Computed values

Calculations on a defect pair of a strontium-on-hafnium substitution and a copper interstitial defect in monoclinic HfO2 (ground-state configuration in each charge state) with HSE06 (remark: not checked against measurements) yield a lowest principal value of the defect elastic dipole, q = +1, Fermi energy at the valence-band maximum (expansion positive) of 19.6 eV, an elastic dipole tensor, middle principal component, q = +1, E_F at VBM, positive if the defect expands the lattice of 24.2 eV and a highest principal component of the elastic dipole tensor, P_max (charge state +1, Fermi level at the valence band maximum, positive for expansion of the host) of 34.4 eV. With r2SCAN, we obtain for F on O's site next to Sn on Si's site in alpha-quartz SiO2 in P3221 (in its lowest form at each charge) (remark: not checked against measurements) a lowest principal value of the defect elastic dipole, q = +1, Fermi energy at the valence-band maximum (expansion positive) of -4.6 eV, an elastic dipole tensor, middle principal component, q = +1, E_F at VBM, positive if the defect expands the lattice of 1.3 eV and a highest principal component of the elastic dipole tensor, P_max (charge state +1, Fermi level at the valence band maximum, positive for expansion of the host) of 8.1 eV. Calculations on P on Si's site next to interstitial N in 4H-SiC in P63mc (in its lowest form at each charge) with DD-r2SCAN (remark: not checked against measurements) yield a lowest principal value of the defect elastic dipole, q = +1, Fermi energy at the valence-band maximum (expansion positive) of 2.4 eV, an elastic dipole tensor, middle principal component, q = +1, E_F at VBM, positive if the defect expands the lattice of 5.9 eV and a highest principal component of the elastic dipole tensor, P_max (charge state +1, Fermi level at the valence band maximum, positive for expansion of the host) of 29.9 eV. With HSE06, we obtain for a scandium-on-aluminum substitution in α-Al2O3 in R-3c, no. 167 (ground-state configuration in each charge state) (remark: the supercell may bias an open shell's anisotropy; not checked against measurements) a lowest principal value of the defect elastic dipole, q = +1, Fermi energy at the valence-band maximum (expansion positive) of 13.0 eV, an elastic dipole tensor, middle principal component, q = +1, E_F at VBM, positive if the defect expands the lattice of 14.3 eV and a highest principal component of the elastic dipole tensor, P_max (charge state +1, Fermi level at the valence band maximum, positive for expansion of the host) of 18.2 eV. With HSE06, we obtain for a defect pair of substitutional aluminum and substitutional gold in diamond cubic Si in Fd-3m, no. 227 (ground-state configuration in each charge state) a lowest principal value of the defect elastic dipole, q = +1, Fermi energy at the valence-band maximum (expansion positive) of 0.3 eV, an elastic dipole tensor, middle principal component, q = +1, E_F at VBM, positive if the defect expands the lattice of 3.1 eV and a highest principal component of the elastic dipole tensor, P_max (charge state +1, Fermi level at the valence band maximum, positive for expansion of the host) of 11.1 eV. Calculations on a gold interstitial defect in MgO in Fm-3m, no. 225 (lowest-energy state along the hop path) with r2SCAN (remark: not checked against measurements) yield a lowest principal value of the defect elastic dipole, q = +1, Fermi energy at the valence-band maximum (expansion positive) of 26.2 eV, an elastic dipole tensor, middle principal component, q = +1, E_F at VBM, positive if the defect expands the lattice of 38.7 eV and a highest principal component of the elastic dipole tensor, P_max (charge state +1, Fermi level at the valence band maximum, positive for expansion of the host) of 45.1 eV. Calculations on a defect pair of a copper-on-gallium substitution and a tin-on-gallium substitution in zinc-blende GaAs in F-43m, no. 216 (ground-state configuration in each charge state) with r2SCAN yield a lowest principal value of the defect elastic dipole, q = -1, Fermi energy at the valence-band maximum (expansion positive) of 2.6 eV, an elastic dipole tensor, middle principal component, q = -1, E_F at VBM, positive if the defect expands the lattice of 2.7 eV and a highest principal component of the elastic dipole tensor, P_max (charge state -1, Fermi level at the valence band maximum, positive for expansion of the host) of 2.9 eV. With HSE06, we obtain for a defect pair of an yttrium-on-scandium substitution and a scandium vacancy in cubic Sc2O3 (lowest-energy state along the hop path) (remark: a rival form or path lies close; not checked against measurements) a lowest principal value of the defect elastic dipole, q = -3, Fermi energy at the valence-band maximum (expansion positive) of 15.0 eV, an elastic dipole tensor, middle principal component, q = -3, E_F at VBM, positive if the defect expands the lattice of 19.8 eV and a highest principal component of the elastic dipole tensor, P_max (charge state -3, Fermi level at the valence band maximum, positive for expansion of the host) of 25.3 eV. With HSE06, we obtain for a defect pair of a cadmium-on-gallium substitution and a germanium-on-gallium substitution in wurtzite GaN (ground-state configuration in each charge state) (remark: not checked against measurements) a lowest eigenvalue of the elastic dipole tensor in charge state 0 (positive for lattice expansion) of 8.1 eV, an intermediate principal elastic dipole component, charge 0 (sign convention: positive = expansive) of 8.5 eV and a largest eigenvalue of the defect force-dipole tensor at charge 0 (positive when the defect expands the lattice) of 9.6 eV. With PBEsol, we obtain for a vanadium interstitial defect in rutile GeO2 (lowest-energy state along the hop path) (remark: the supercell may bias an open shell's anisotropy; not checked against measurements) a lowest principal value of the defect elastic dipole, q = +2, Fermi energy at the valence-band maximum (expansion positive) of 16.5 eV, an elastic dipole tensor, middle principal component, q = +2, E_F at VBM, positive if the defect expands the lattice of 19.7 eV and a highest principal component of the elastic dipole tensor, P_max (charge state +2, Fermi level at the valence band maximum, positive for expansion of the host) of 37.5 eV. With r2SCAN, we obtain for a defect pair of a germanium-on-zirconium substitution and a niobium-on-zirconium substitution in monoclinic ZrO2 in P21/c, no. 14 (ground-state configuration in each charge state) (remark: not checked against measurements) a lowest principal value of the defect elastic dipole, q = -1, Fermi energy at the valence-band maximum (expansion positive) of 1.1 eV, an elastic dipole tensor, middle principal component, q = -1, E_F at VBM, positive if the defect expands the lattice of 6.2 eV and a highest principal component of the elastic dipole tensor, P_max (charge state -1, Fermi level at the valence band maximum, positive for expansion of the host) of 7.3 eV. With DD-r2SCAN, we obtain for a defect pair of a calcium-on-lanthanum substitution and a nitrogen-on-oxygen substitution in rhombohedral LaAlO3 in R-3c, no. 167 (ground-state configuration in each charge state) (remark: rough, as the host's stress is far from linear; not checked against measurements) a lowest principal value of the defect elastic dipole, q = +2, Fermi energy at the valence-band maximum (expansion positive) of -1.1 eV, an elastic dipole tensor, middle principal component, q = +2, E_F at VBM, positive if the defect expands the lattice of 4.3 eV and a highest principal component of the elastic dipole tensor, P_max (charge state +2, Fermi level at the valence band maximum, positive for expansion of the host) of 21.0 eV. Calculations on a tellurium-on-oxygen substitution in cubic In2O3 (ground-state configuration in each charge state) with DD-r2SCAN (remark: not checked against measurements) yield a lowest principal value of the defect elastic dipole, q = +2, Fermi energy at the valence-band maximum (expansion positive) of 20.5 eV, an elastic dipole tensor, middle principal component, q = +2, E_F at VBM, positive if the defect expands the lattice of 25.3 eV and a highest principal component of the elastic dipole tensor, P_max (charge state +2, Fermi level at the valence band maximum, positive for expansion of the host) of 33.9 eV. With HSE06, we obtain for a defect pair of an aluminum-on-hafnium substitution and a tantalum-on-hafnium substitution in HfZrO4 in Pc, no. 7 (ordered alloy, ground-state structure in each charge state) (remark: the supercell may bias an open shell's anisotropy; not checked against measurements) a lowest principal value of the defect elastic dipole, q = +1, Fermi energy at the valence-band maximum (expansion positive) of -12.5 eV, an elastic dipole tensor, middle principal component, q = +1, E_F at VBM, positive if the defect expands the lattice of -9.3 eV and a highest principal component of the elastic dipole tensor, P_max (charge state +1, Fermi level at the valence band maximum, positive for expansion of the host) of -2.6 eV. Calculations on a defect pair of substitutional nitrogen and substitutional tin in α-Ge (ground-state configuration in each charge state) with HSE06 yield a lowest principal value of the defect elastic dipole, q = -1, Fermi energy at the valence-band maximum (expansion positive) of -10.9 eV, an elastic dipole tensor, middle principal component, q = -1, E_F at VBM, positive if the defect expands the lattice of -10.2 eV and a highest principal component of the elastic dipole tensor, P_max (charge state -1, Fermi level at the valence band maximum, positive for expansion of the host) of 7.6 eV.